Simulation summary

| Formula | System | Functional | Distance from the S solute to the nearest Ru atom [Å] | S solute charge from Bader analysis [e] | Voronoi atomic volume of segregated S [Å^3] |
|---|---|---|---|---|---|
| S-doped (11-24)[1-100] symmetric tilt GB in hcp Ru | most stable site, one solute atom per 0.65 nm² | r²SCAN | 2.22 | -0.61 | 11.1 |